At the BEEF-vdW level, the (110) surface of Mg5Ga4Al4 (I4/m) (7.7 Å film) shows an electron work function of 3.97 eV.